HSE06 run on hexagonal delafossite CuScO2, In incorporated on the Cu sublattice, 1/8 substitution finished: calculated widest gap near the Fermi level = 1.627 eV, calculated gap between filled and empty levels = 1.627 eV [measured: undoped CuScO2 (phase not stated): optical gap 3.3 eV]
HSE06+D3(BJ) run on ordered W0.6Mo0.4SSe (Cm, #8), two-dimensional (2D) nanosheet, 2-layer (remark: doubtful) finished: ionization potential = 5.44 eV